DFT results

1. Bi2Se2Te, freestanding sheet, biaxially strained in plane by -0.8%: r2SCAN meta-GGA calculated direct band gap 1.768 eV